{"compound": "(100)-oriented BiSi2NbO8 surface", "space_group": "I-4m2, tetragonal", "system": "film 10.3 angstroms in thickness", "method": "MACE-MPA-0 (machine-learned potential)", "surface energy [J/m2]": 0.4}
{"compound": "vacancy-ordered double perovskite Cs2SnCl6", "space_group": "Fm-3m", "system": "(111) surface, 12.4 Å film", "method": "MACE-MPA-0 (machine-learned potential)", "surface energy [J/m2]": 0.1}
{"compound": "(11-20)-oriented wurtzite boron monophosphide surface", "system": "film 6.3 angstroms in thickness", "method": "RPBE", "remark": "doubtful: it includes the strain energy of another functional's geometry", "surface energy [J/m2]": 1.5}
{"compound": "(010)-oriented AlAgSSe surface", "space_group": "Cc, monoclinic", "system": "film 4.2 angstroms in thickness", "method": "PET-MAD-S 1.6 (machine-learned potential)", "surface energy [J/m2]": 0.4}
{"compound": "(100)-oriented cubic germanium(II) telluride surface", "system": "film 6.0 angstroms in thickness", "method": "MACE-MPA-0 (machine-learned potential)", "remark": "doubtful: the cells may differ in a second way, such as a distortion that only some of them made, so their differences needn't come from the stated change", "surface energy [J/m2]": 0.1}
{"compound": "(010)-oriented SnTiO4 surface", "space_group": "Cmmm, orthorhombic", "system": "film 6.7 angstroms in thickness", "method": "rigid-ion Morse (force field)", "surface energy [J/m2]": 1.7}
{"compound": "(11-20)-oriented ordered CdSe0.5Te0.5 surface", "space_group": "R3m, rhombohedral", "system": "film 4.5 angstroms in thickness", "method": "GGA-PBE", "remark": "doubtful: it includes the strain energy of another functional's geometry", "surface energy [J/m2]": 0.2}
{"compound": "HfTaNbC3", "space_group": "Imm2", "system": "(010) surface, 6.7 Å film", "method": "r²SCAN", "surface energy [J/m2]": 1.6}
{"compound": "(100)-oriented α-cristobalite silicon(IV) oxide surface", "system": "film 5.0 angstroms in thickness", "experimental value": "SiO2 (amorphous): mean surface energy = 0.26 J/m² (296 K, total surface energy (enthalpy), heat of solution)", "method": "non-SCC DFTB (tight binding)", "surface energy [J/m2]": 0.9}
{"compound": "PtPdTe4", "space_group": "P21/c", "system": "(001) surface, 6.6 Å film", "method": "SevenNet-l3i5 (machine-learned potential)", "surface energy [J/m2]": 0.1}
{"compound": "(100)-oriented SiWO4 surface", "space_group": "Cmmm, orthorhombic", "system": "film 6.4 angstroms in thickness", "method": "GGA-PBEsol", "surface energy [J/m2]": 1.2}
{"compound": "TaNb", "space_group": "Pm-3m", "system": "(110) surface, 13.9 Å film", "method": "RPBE", "remark": "doubtful: it includes the strain energy of another functional's geometry", "surface energy [J/m2]": 2.1}
{"compound": "(001)-oriented rock-salt zirconium(III) nitride surface", "space_group": "Fm-3m, cubic", "system": "film 11.5 angstroms in thickness", "method": "GGA-PBE", "surface energy [J/m2]": 1.4}
{"compound": "(010)-oriented ordered Sc0.75In0.25N surface", "space_group": "C2/m, monoclinic", "system": "film 4.9 angstroms in thickness", "method": "PET-OMat-S (machine-learned potential)", "surface energy [J/m2]": 2.5}
{"compound": "(110)-oriented B2 iron rhodium surface", "space_group": "Pm-3m, cubic", "system": "film 4.3 angstroms in thickness", "method": "PET-OMat-S (machine-learned potential)", "surface energy [J/m2]": 1.9}
{"compound": "(100)-oriented ordered Hf0.5Zr0.5N surface", "space_group": "Pmmn, orthorhombic", "system": "film 7.9 angstroms in thickness", "method": "PET-OMAD-S (machine-learned potential)", "surface energy [J/m2]": 2.5}